First-principles data

* VSnS4 (space group P2/m), atomically thin sheet, 1L: LDA E_vac − EF 6.0 eV
* LaI2 (space group I4/mmm), atomically thin sheet, 3 layers thick: revPBE E_vac − EF 3.9 eV